{"formula": "AlN", "case": "titanium at the aluminum position, charge -1, spin 1, about C3v symmetry, nucleus: N with 4 Al at 1.89 Å, 4.26 Å from the atom with the most spin, mean of 6 alike", "xc": "HSE06 hybrid DFT", "nitrogen-14 hyperfine interaction tensor eigenvalue closest to zero [MHz]": 0.31, "principal component of A(¹⁴N) with the second-largest magnitude [MHz]": 0.36, "¹⁴N hyperfine A-tensor eigenvalue with the largest absolute value [MHz]": 0.56, "core contribution to A_iso(¹⁴N) [MHz]": -0.01}